{"formula": "GeBiSbTe₄", "case": "two-dimensional (2D) nanosheet, in-plane strain: +2%, biaxial", "xc": "DFT (LDA)", "remark": "doubtful", "electron affinity [eV]": 5.53}
{"formula": "gallium(II) selenide", "case": "two-dimensional (2D) nanosheet", "xc": "PW91", "electron affinity [eV]": 4.08}